Within r2SCAN, La6Mg5Ag [Cmmm, no. 65] is found to have a Fermi-level density of states of 0.92 per eV per atom.

Within r²SCAN+SOC, CrFeIr2 [P4/mmm] is found to have an orbital contribution to the Cr magnetic moment with spins oriented along the c axis of 0.031 μ_B, an orbital contribution to the Fe magnetic moment with spins oriented along the c axis of 0.073 μ_B, a Cr orbital moment for magnetization along the a axis of 0.069 μ_B and a Fe orbital moment for magnetization along the a axis of 0.075 μ_B.

Within r2SCAN, Sr24Ta8O43 [P1] is found to have a volume per atom of 16 Å³/atom.

Fr3CaMn2F9 [P-3m1, no. 164] was studied in r²SCAN+U, where its maximum spin moment within an atomic sphere equals 4.31 μ_B.